Simulation summary

DFT-r2SCAN gives Ga2MgGeO6 [P-1, triclinic] a computed energy gap of 3.19 eV.